crystal; space group; system; theory; remark; result
K3RbF4; Cmmm, no. 65; -; r²SCAN; doubtful; directional harmonic mean hole mass ⟨1/mh*⟩⁻¹ 3.223 m_0
Na2Au2SnPbO4; C2; -; PBEsol; -; "directional harmonic mean hole mass ⟨1/mh*⟩⁻¹ 0.498 m_0; GH 15.26 GPa; Hill-averaged Young's modulus 41.07 GPa; Poisson's ratio (Voigt–Reuss–Hill average) 0.346; longitudinal sound velocity vl (polycrystalline) 2.762 km/s"
BeZnTe2; Cm, no. 8; -; GLLB-SC; -; directional harmonic mean hole mass ⟨1/mh*⟩⁻¹ 0.300 m_0
CaCdF4; Pmmn, no. 59; SL with (m, n) = (2, 2); PBEsol; doubtful; directional harmonic mean hole mass ⟨1/mh*⟩⁻¹ 2.797 m_0
Ti3Si5C8; P3m1, no. 156; -; r²SCAN; -; directional harmonic mean hole mass ⟨1/mh*⟩⁻¹ 0.576 m_0
AgAl2Te3I; Cm; -; HSE06; doubtful; directional harmonic mean hole mass ⟨1/mh*⟩⁻¹ 0.619 m_0
CsBeBr3; Cmc21; -; MS2; -; directional harmonic mean hole mass ⟨1/mh*⟩⁻¹ 1.781 m_0
Sc3InS6; R3, no. 146; -; PBEsol; -; "directional harmonic mean hole mass ⟨1/mh*⟩⁻¹ 0.468 m_0; GH 30.82 GPa; Hill-averaged Young's modulus 82.49 GPa; elastic stiffness c11 125.0 GPa; elastic stiffness c12 68.00 GPa"